Computed values

Crystal, Symmetry, System, Method, Remark, ΔE_sub [eV]
GeFe2O4, Fd-3m, "Cu on the Ge site, on 1 of 4 sublattice sites", GGA-PBE, doubtful, 1.4